Calculated properties

Ti2MnFe (Fm-3m) | r2SCAN | Ti–Fe nearest-neighbor distance 2.63 angstrom | Ti–Mn nearest-neighbor distance 2.63 angstrom
Fr2NaVCl6 (Fm-3m) | r²SCAN+U+rVV10 | V 3d electron count per atom (filled states) 3.3 | V 3d-band center vs. VBM (occupied states) -1.82 eV | Cl 3p electron count per atom (filled states) 5.6 | Cl 3p-band center vs. VBM (occupied states) -2.04 eV
La6MgRu2 (C2/m) | r2SCAN | average La Bader charge 0.69 e | average Mg Bader charge -0.90 e | average Ru Bader charge -1.61 e
Ga1 Pt2 Y2 (No. 71) | r2SCAN | atomic volume 20.6 Å³/atom